Computed values

According to r²SCAN, silicon(IV) oxide (SiO2) (No. 152) (α-quartz structure, in compression along [0001], other stresses relaxed) has a d(Si–O) of the most stretched bond at compressive strain ε_c = 10% of 1.608 Å and a d(Si–O) of the most stretched bond at compressive strain ε_c = 12% of 1.608 Å.